Simulation summary

Within HSE06-D3(BJ)//r2SCAN+rVV10, the reaction Mo(cht)(CO)2* + H2 → Mo(cht)(CO)(H2)* + CO (with further changes of bonds) on Mo(cht)(CO)₂*-decorated amorphous HfO₂ (6.7 OH per nm²), made by Mo(cht)(CO)₃ → Mo(cht)(CO)₂* + CO (1.19 nm² cell) (remark: not checked against measurements; a higher saddle may lie on the way; a lower path may exist; one patch of a glass that a learned potential made; the precursor's own reaction is doubtful; the reference surface relaxed to a lower form; the surface rearranged as it relaxed) is found to have a ΔE‡ (from the adsorbed state) of 2.51 eV and a transition-state energy referenced to the reactants at infinite separation of 2.39 eV.